{"formula": "monoclinic hafnium oxide", "sg": "P2_1/c", "case": "strontium–hydrogen complex (Sr_Hf–H_i), charge 0, spin 1/2, about C1 symmetry, nucleus: Hf with 7 O at 2.04 to 2.23 Å, 3.06 Å from the atom with the most spin", "xc": "HSE06 hybrid DFT", "remark": "this charge is never the stable one; the isotropic part lacks core polarization", "A_iso(¹⁷⁷Hf) [MHz]": -6.93, "¹⁷⁷Hf dipolar HFC A_dip (A∥ = A_iso + 2A_dip) [MHz]": -0.31}